Computed values

According to DFT (r2SCAN), Pd substituting for Al in YAG (Al5O12Y3) [Ia-3d, no. 230] (on the 16a site with 6 O neighbours at a mean 1.92 Å) (remark: the spin is unsure) has a μ_Pd in the PAW sphere at defect charge state q = -1 of 1.38 Bohr magnetons and a μ_Pd in the PAW sphere at defect charge state q = -2 of 0.80 Bohr magnetons.